{"formula": "IrCu8", "sg": "I4/mmm", "xc": "PET-MAD-S 1.6 (machine-learned potential)", "cell volume per atom [A^3/atom]": 11.8}